First-principles data

Compound & Symmetry & Theory & Remark & Result \\
\hline
Eu2GaAl & R3m & r2SCAN+D3(BJ) & doubtful: it relaxed to a cell whose proportions differ from the given one's by over 8% & elastic constant C12 17.14 GPa; elastic constant C13 17.11 GPa; elastic constant C33 24.28 GPa; elastic constant C44 17.84 GPa; largest spin moment on one atom 7.157 μB; Poisson's ratio (Hill average) 0.204 \\
EuNi3 & R-3m & GGA-PBEsol & - & elastic constant C12 64.37 GPa; elastic constant C13 31.11 GPa; elastic constant C33 134.3 GPa; elastic constant C44 17.51 GPa; largest spin moment on one atom 6.596 μB; Poisson's ratio (Hill average) 0.296 \\
hexagonal Cd2Ti & P6/mmm & GGA-PBEsol & - & elastic constant C12 81.39 GPa; elastic constant C13 46.62 GPa; elastic constant C33 163.4 GPa; elastic constant C44 39.67 GPa; largest spin moment on one atom 0.143 μB; Poisson's ratio (Hill average) 0.288 \\
tetragonal CoCuNi2 & P4/mmm & GGA-PBEsol & - & elastic constant C12 88.71 GPa; elastic constant C13 174.4 GPa; elastic constant C33 292.5 GPa; elastic constant C44 139.6 GPa; largest spin moment on one atom 1.711 μB; Poisson's ratio (Hill average) 0.296 \\
cubic AgCaEuMg & F-43m & r²SCAN & not the ground state & elastic constant C12 24.54 GPa; elastic constant C44 19.09 GPa; largest spin moment on one atom 6.980 μB; Poisson's ratio (Hill average) 0.305; longitudinal speed of sound in a polycrystal 3.180 km/s; transverse speed of sound in a polycrystal 1.683 km/s \\
tetragonal Cu2MgTi & P4/mmm & GGA-PBEsol & - & elastic constant C12 93.02 GPa; elastic constant C13 79.72 GPa; elastic constant C33 144.2 GPa; elastic constant C44 62.25 GPa; largest spin moment on one atom 0.264 μB; Drude plasma energy (mean over directions) 4.663 eV \\
tetragonal Al2InMn & I4/mmm & GGA-PBEsol & - & elastic constant C12 99.86 GPa; elastic constant C13 54.77 GPa; elastic constant C33 188.2 GPa; elastic constant C44 27.45 GPa; largest spin moment on one atom 2.156 μB; Poisson's ratio (Hill average) 0.332 \\
cubic Fe3V & Pm-3m & GGA-PBEsol & doubtful & elastic constant C12 208.9 GPa; elastic constant C44 172.4 GPa; largest spin moment on one atom 1.091 μB; Poisson's ratio (Hill average) 0.306; longitudinal speed of sound in a polycrystal 6.822 km/s; transverse speed of sound in a polycrystal 3.610 km/s \\
tetragonal FeInRh2 & P4/mmm & N12 & - & elastic constant C12 187.8 GPa; elastic constant C13 147.9 GPa; elastic constant C33 252.9 GPa; elastic constant C44 91.42 GPa; largest spin moment on one atom 3.025 μB; Poisson's ratio (Hill average) 0.367 \\
tetragonal Al2CoTi & P4/mmm & GGA-PBEsol & - & elastic constant C12 125.9 GPa; elastic constant C13 95.48 GPa; elastic constant C33 227.7 GPa; elastic constant C44 123.1 GPa; largest spin moment on one atom 0.284 μB; Poisson's ratio (Hill average) 0.261 \\
cubic AlFeMn2 & F-43m & GGA-PBEsol & doubtful & elastic constant C12 145.6 GPa; elastic constant C44 121.7 GPa; largest spin moment on one atom 2.290 μB; Poisson's ratio (Hill average) 0.299; longitudinal speed of sound in a polycrystal 6.322 km/s; transverse speed of sound in a polycrystal 3.384 km/s \\
Mn2FeGa & P4/mmm & GGA-PBEsol & - & elastic constant C12 92.27 GPa; elastic constant C13 174.8 GPa; elastic constant C33 206.1 GPa; elastic constant C44 174.0 GPa; largest spin moment on one atom 1.908 μB; Poisson's ratio (Hill average) 0.313 \\
cubic CoFeSiW & F-43m & GGA-PBEsol & - & elastic constant C12 252.2 GPa; elastic constant C44 110.6 GPa; largest spin moment on one atom 1.238 μB; Poisson's ratio (Hill average) 0.392; longitudinal speed of sound in a polycrystal 5.563 km/s; transverse speed of sound in a polycrystal 2.343 km/s \\
tetragonal CrHf2Rh & P4/mmm & GGA-PBEsol & - & elastic constant C12 138.3 GPa; elastic constant C13 119.6 GPa; elastic constant C33 293.6 GPa; elastic constant C44 73.17 GPa; largest spin moment on one atom 1.007 μB; Poisson's ratio (Hill average) 0.317 \\
tetragonal Fe2RhTa & I4/mmm & r²SCAN & - & elastic constant C12 268.8 GPa; elastic constant C13 133.3 GPa; elastic constant C33 271.9 GPa; elastic constant C44 79.88 GPa; largest spin moment on one atom 2.752 μB; Poisson's ratio (Hill average) 0.408 \\
rhombohedral CuEuIrZn & R3m & r²SCAN & - & elastic constant C12 77.17 GPa; elastic constant C13 24.82 GPa; elastic constant C33 100.2 GPa; elastic constant C44 17.70 GPa; largest spin moment on one atom 6.760 μB; Poisson's ratio (Hill average) 0.305 \\
tetragonal Ni2RhSc & P4/mmm & GGA-PBEsol & - & elastic constant C12 150.1 GPa; elastic constant C13 142.1 GPa; elastic constant C33 239.8 GPa; elastic constant C44 113.6 GPa; largest spin moment on one atom 0.309 μB; Poisson's ratio (Hill average) 0.305 \\
RhNi3 & I4/mmm & GGA-PBEsol & - & elastic constant C12 194.9 GPa; elastic constant C13 189.6 GPa; elastic constant C33 335.6 GPa; elastic constant C44 151.1 GPa; largest spin moment on one atom 0.714 μB; Poisson's ratio (Hill average) 0.298 \\